DFT results

With HISS, we obtain for Ba3InO [Pm-3m] a density of states N(E) averaged over approximately EF ± 0.4 eV of 0.686 states/eV per atom. Calculations on a LaYBi2(11-20) slab [R-3m] (11.3 Å film) with HSE06 yield a computed E_gap of 0.00 eV.